DFT results

m-HfO$_2$, yttrium-vacancy pair (Y$_{\mathrm{Hf}}$–V$_{\mathrm{O}}$), energetically preferred configuration in each charge state; DD-r2SCAN (remark: the supercell may bias an open shell's anisotropy; not checked against measurements); lowest principal value of the force dipole tensor at defect charge q = 0 (positive when it dilates the crystal) 4.2 eV; intermediate principal elastic dipole component, charge 0 (sign convention: positive = expansive) 5.0 eV; highest principal component of the elastic dipole tensor, P$_{max}$ (charge state 0, positive for expansion of the host) 8.7 eV